Simulation summary

[r2SCAN+rVV10] ordered Ta₀.₅Nb₀.₅Se₂ (P6̄m2): reflectance (450 nm) = 36 %, reflectance (550 nm) = 32 %, reflectance (633 nm) = 30 %, reflectance (650 nm) = 30 %
[r²SCAN] YCu₂O₄ (C2/c): energy of formation = -1.9 eV per atom
[r2SCAN shifted to the HSE06 gap] LiInTeS₄ (Imma): refractive index at 589 nm (along a) = 3.53, refractive index at 589 nm (along b) = 3.93, refractive index at 589 nm (along c) = 3.56
[r2SCAN shifted to the HSE06 gap+SOC] RbK2Tl2Cl5 (Immm): refractive index at 589 nm (along a) = 1.83, refractive index at 589 nm (along b) = 1.87, refractive index at 589 nm (along c) = 1.84
[r2SCAN+rVV10] Cs₃RbOCl₂ (Immm): electron mass (along a) = 0.43 m_e, electron mass (along b) = 0.45 m_e, electron mass (along c) = 0.55 m_e
[r²SCAN] TiTa2Si (Cmcm): field gradient Vzz (Ti) = -2.25 ×10²¹ V/m², field gradient's asymmetry (Ti) = 0.53, quadrupole coupling size (Ti) = 13.5 MHz, highest NQR line (Ti) = 2.80 MHz, field gradient Vzz (Ta) = 9.89 ×10²¹ V/m², field gradient's asymmetry (Ta) = 0.98
[r²SCAN] Ca2Ir4GeSi3 (P-4m2): nearest neighbours (Ir–Si) = 2.41 Å, nearest neighbours (Ir–Ge) = 2.45 Å, nearest neighbours (Ca–Ir) = 3.15 Å
[r2SCAN+U] Li₂GaMoF₈ (Cmmm): site moments (Mo) = 1.69 μB
[r²SCAN] La4AuGaO (Cmcm): mean Bader basin volume (La) = 25.4 Å³, mean Bader basin volume (Au) = 39.4 Å³, mean Bader basin volume (Ga) = 37.6 Å³, mean Bader basin volume (O) = 13.4 Å³
[r²SCAN] Sc₂PdZn (Fm3̄m): colour CIELAB (L*) = 64, colour CIELAB (a*) = 16, colour CIELAB (b*) = 2, colour CIELAB (C*) = 16
[r²SCAN] Ba₂P₆O₁₇ (P2₁/c): nearest neighbours (P–O) = 1.46 Å, nearest neighbours (Ba–O) = 2.56 Å
[r²SCAN] YCo2BC (Cmcm): net moment = 0.0 μB per atom